Simulation summary

Crystal & Symmetry & System & Functional & Remark & Zr-91 spin-dipolar hyperfine constant A$_{dip}$ (A∥ = A$_{iso}$ + 2A_dip) [MHz] \\
\hline
m-ZrO$_2$ & - & technetium dopant on a zirconium site (Tc$_{Zr}$), charge 0, spin 3/2, about C1 symmetry, nucleus: Zr with 7 O at 2.05 to 2.26 Å, 3.19 Å from the atom with the most spin & r²SCAN on HSE06 geometries & hardly checked against measurements for such a metal; the isotropic part lacks core polarization; in a test radical the isotropic part was over 25% off the all-electron value & -0.58 \\
HfZrO4 & Pc & La on Zr's site next to Ti on Hf's site, polar orthorhombic phase, Hf and Zr in alternate (001) planes, charge -2, spin 1/2, about C1 symmetry, nucleus: Zr with 7 O at 2.05 to 2.26 Å, 3.47 Å from the atom with the most spin & r²SCAN on HSE06 geometries & hardly checked against measurements for such a metal; the isotropic part lacks core polarization; in a test radical the isotropic part was over 25% off the all-electron value & -0.19 \\
zircon (ZrSiO$_4$) & - & vacancy-fluorine pair (V$_{Zr}$–F$_{O}$), charge 0, spin 1/2, about C1 symmetry, nucleus: Zr with 8 O at 2.13 to 2.28 Å, 4.16 Å from the atom with the most spin & PBEsol on HSE06 geometries & this charge is never the stable one; the isotropic part lacks core polarization & -0.20 \\
monoclinic HfO2 & P21/c & F on O's site next to Zr on Hf's site, charge 0, spin 1/2, on the O site with 3 Hf at a mean 2.08 Å, about C1 symmetry, nucleus: Zr with 6 O at 2.13 to 2.27 Å and 1 F at 2.22 Å, part of the defect and with the most spin & PBEsol on HSE06 geometries & hardly checked against measurements for such a metal; the orbital term is left out, and may be large; the isotropic part lacks core polarization & -13.3 \\
α-quartz SiO$_2$ & - & zirconium-sulfur pair (Zr$_{Si}$–S$_{O}$), charge +1, spin 1/2, about C1 symmetry, nucleus: Zr with 5 O at 1.90 to 2.57 Å and 1 S at 2.75 Å, part of the defect, 2.75 Å from the atom with the most spin & r²SCAN on HSE06 geometries & the isotropic part lacks core polarization; in a test radical the isotropic part was over 25% off the all-electron value & 0.41 \\